Simulation summary

- the aqueous cleavage of the Ge-Si bond of Ge(SiH3)(OH)2-SiH3 (a cluster model of SiGe) by HF, no further explicit waters, etchant at 1 mol/L, direct path with no adduct: LC-ωPBE-D3(BJ)/SMD//B3LYP-D4 (remark: this method missed its lab check; the change with temperature is unreliable; ωB97M-V's barriers for Ge and SiGe are far above those from measured etch rates) log10 of the Eyring rate per bond in s⁻¹ (80 °C, 1 mol/L of etchant) -14.7
- bare Nb(110), ordered monolayer of the thiol C12H26S (R-SH → RS* + ½ H2, R = dodecyl), 3.72 molecules per nm², 2 per cell: rev-vdW-DF2 (remark: this kind of calculation missed its lab check; such tilts were far too large) mean tilt of the tails from the surface normal 47 degrees